[PET-OMat-S (machine-learned potential)] CrRh3 [Pm-3m], Fe substituting for Rh, 1 in 24: substitution energy = 0.25 eV
[DFT-HSE06] intermetallic MnFeGa12 [No. 38], Ga-site Al (next to 1 Fe and 10 Ga), sublattice concentration 1/24 (remark: doubtful: it includes the strain energy of another functional's geometry): substitution energy = -0.27 eV
[DFT-HSE06] Ga6P4AsSb [No. 6], As-site S, sublattice concentration 1/4 (remark: doubtful: it includes the strain energy of another functional's geometry): substitution energy = 0.62 eV
[DFT-PBEsol] wurtzite MgSe [No. 186], Mg-site Ca, sublattice concentration 1/18: substitution energy = -0.89 eV
[GAM] titanium tin carbide (Ti3SnC) [No. 12], Ti-site vanadium (site 2 of 2), sublattice concentration 1/18 (remark: doubtful: it includes the strain energy of another functional's geometry): substitution energy = 0.58 eV
[DFT-HSE06] Zr6PtSb2 [P31m], Bi substituting for Sb, 1 in 12: substitution energy = 0.96 eV
[SevenNet-0 (machine-learned potential)] beta-Ga2Se3 [No. 9], Ga-site Cr (site 2 of 2), sublattice concentration 1/12: substitution energy = 0.90 eV
[DFT-HSE06] sodium strontium thorium telluride (Na2SrThTe4) [No. 10], Te-site Sb (next to 3 Na, 1 Sr and 2 Th), sublattice concentration 1/16: substitution energy = 2.33 eV
[DFT-r2SCAN] intermetallic LaYBi2 [No. 166], Bi-site P, sublattice concentration 1/14: substitution energy = -0.78 eV
[DFT-HSE06] intermetallic Nb3V8Al [No. 156], vanadium-site Ta (site 2 of 4), sublattice concentration 1/24: substitution energy = 0.46 eV
[r2SCAN+SOC] lutetium gold antimonide (Lu3Au3Sb4) [No. 220], Lu-site Hf, sublattice concentration 1/12 (remark: doubtful: it includes the strain energy of another functional's geometry): substitution energy = 2.05 eV
[rMS-RPBEl] yttrium palladium silicide (YPd5Si) [No. 123], Pd-site Cu (12-fold site), sublattice concentration 1/20 (remark: doubtful: it includes the strain energy of another functional's geometry): substitution energy = 1.05 eV
[SOGGA] In3AsSb2 [P1], Ge substituting for In (next to 3 As, 2 In and 1 Sb), 1 in 18 (remark: doubtful: it includes the strain energy of another functional's geometry): substitution energy = 0.38 eV
[r2SCAN-L] gold tin antimonide (AuSnSb) [No. 146], Au-site Zn (site 1 of 3), sublattice concentration 1/12 (remark: doubtful: it includes the strain energy of another functional's geometry): substitution energy = 0.11 eV
[PET-OMat-S (machine-learned potential)] CsCl-type PdIn, Pd-site Bi, sublattice concentration 1/16: substitution energy = 2.56 eV
[vdW-DF-cx] WP2 [Cmc21], Li substituting for W, 1 in 12 (remark: doubtful: it includes the strain energy of another functional's geometry): substitution energy = 1.51 eV
[DFT-PBEsol] Au2Cu [I4/mmm], Hg substituting for Au, 1 in 18 (remark: doubtful): substitution energy = 0.23 eV
[rVV10] beta-GaS, S-site Bi, sublattice concentration 1/16: substitution energy = 2.75 eV
[DFT (LDA)] C40 CrSi2 [No. 180], Cr-site Ir, sublattice concentration 1/9 (remark: doubtful: it includes the strain energy of another functional's geometry): substitution energy = 1.87 eV
[DFT-PBEsol] titanium selenide (Ti5Se4) [No. 87], Ti-site Cd (7-fold site), sublattice concentration 1/15: substitution energy = 2.62 eV
[DFT-r2SCAN] In4PAs2Sb [No. 115], P-site Ge, sublattice concentration 1/4: substitution energy = 1.27 eV
[DFT-HSE06] ScSi2NbO8 [No. 82], Si-site Ga (site 2 of 2), sublattice concentration 1/4: substitution energy = 5.17 eV
[r2SCAN+SOC] rocksalt TiC, Ti-site Ge, sublattice concentration 1/16: substitution energy = 6.25 eV
[MACE-MPA-0 (machine-learned potential)] Ga4Al4PAs7 [R3], Sn substituting for Al (site 2 of 2), 1 in 8: substitution energy = 0.48 eV